DFT results

crystal; space group; case; method; average lattice thermal conductivity at 300 K from the Boltzmann transport equation (HSE06, mass of one element changed) [W/(m·K)]; largest eigenvalue of the κl tensor at 300 K (Peierls–Boltzmann equation, HSE06, mass of one species rescaled) [W/(m·K)]; lattice thermal conductivity along the least conductive direction at 300 K (BTE, HSE06, atomic mass of one element changed) [W/(m·K)]; lattice thermal conductivity anisotropy ratio κ_max/κ_min at 300 K (BTE, HSE06, one element's mass changed); average isotopically pure lattice thermal conductivity at 300 K (BTE, HSE06, atomic mass of one element changed) [W/(m·K)]; mean frequency-normalised phonon broadening at 300 K from HSE06 Boltzmann transport with one element's atomic mass artificially changed [%]
Al1 In2 P3; I-4m2; temperature: 300, mass of: P, mass: 121.8; Boltzmann equation in the hybrid HSE06, with P's mass set to 121.8; 24.43; 27.48; 18.35; 1.50; 24.46; 0.44
Hg1 Mg1 Te2; I-42d; temperature: 300, mass of: Mg, mass: 200.6; Boltzmann equation in the hybrid HSE06, with Mg's mass set to 200.6; 1.94; 1.97; 1.88; 1.05; 1.95; 3.49